Computed values

Crystal	Space group	System	Theory	Remark	Result
intermetallic Ti₅Al₁₁	No. 99	-	BEEF-vdW	-	N(E) within ~0.4 eV of EF 0.488 states/eV per atom
barium mercury phosphide Ba₂HgP₂	No. 36	-	WC	-	mh* (harmonic average over directions) 0.239 m₀
Sc₅C₃N	No. 186	-	r2SCANh	-	calculated minimum vertical band gap 0.697 eV
barium lead bromide BaPbBr	No. 166	-	SevenNet-0+D3(BJ) (machine-learned potential)	without LO-TO splitting	ω_max(Γ) 118 1/cm
potassium tantalum nitride KTaN₂	No. 227	-	PET-MAD-S 1.6+D3(BJ) (machine-learned potential)	-	vL (polycrystal) 5.384 km s⁻¹; transverse wave speed cT in a polycrystalline solid 2.346 km s⁻¹; Debye characteristic temperature from elastic data 283.6 K
intermetallic CoNiCu₆	No. 123	-	EAM (force field)	-	VRH shear modulus G 58.48 GPa; VRH Young's modulus 152.7 GPa; single-crystal elastic constant C11 230.5 GPa; single-crystal elastic constant C12 52.14 GPa; single-crystal elastic constant C13 110.1 GPa; single-crystal elastic constant C33 172.3 GPa
C₂₀H₁₄N₂O₂	No. 2	-	r2SCAN+D3(BJ)	-	calculated energy gap 2.0 eV
Ga5Al3Te3Se5	P3m1	at 2 GPa	rev-vdW-DF2	-	mean atomic volume 26 Å^3/atom
calcium iron chloride CaFeCl₅	No. 15	-	MACE-MPA-0 (machine-learned potential)	not the ground state	E_form -1.5 eV per atom
Sb₂Se₂Te	No. 166	under 2 GPa	TPSSh	-	calculated energy gap 0.5 eV
C₁₂H₁₂N₂Te₂	No. 2	under 3 GPa	B3PW91	-	calculated energy gap 2.4 eV
copper scandium selenide CuScSe₂	No. 156	-	DFT-r2SCAN	-	E_form -1.3 eV per atom